Calculated properties

compound & space group & case & method & remark & result \\
\hline
zinc-blende Si₀.₅Ge₀.₅ & - & Nb_Si, ordered-alloy host, q=-1, S=1, approximate Td point symmetry & PBEsol on HSE06 geometries & - & total spin population on the Ge atoms 0.38 electrons; total spin population on the Nb atoms 1.32 electrons; total spin population on the Si atoms 0.30 electrons \\
cubic yttrium sesquioxide & Ia3̄ & (Oᵢ–Ge_Y) defect complex, S = 1/2 center of charge 0 and roughly C1 symmetry, on the Y site coordinated by 6 O at 2.28 Å on average & PBEsol on HSE06 geometries & this charge is never the stable one & total spin population on the Ge atoms 0.01 electrons; total spin population on the O atoms 1.01 electrons; total spin population on the Y atoms -0.02 electrons \\
diamond-cubic Ge & Fd-3m & Mn on Ge's site, at the measured lattice, charge -1, spin 2, about Cs symmetry & HSE06 & - & total spin population on the Ge atoms -0.48 electrons; total spin population on the Mn atoms 4.48 electrons \\
A-type lanthanum sesquioxide & - & (N_O–Ge_La) defect complex, S = 1/2 center of charge +1 and roughly C1 symmetry, on the O site coordinated by 4 La at 2.39 Å on average & PBEsol on HSE06 geometries & this charge is never the stable one & total spin population on the Ge atoms 0.00 electrons; total spin population on the La atoms 0.02 electrons; total spin population on the N atoms 0.71 electrons; total spin population on the O atoms 0.27 electrons \\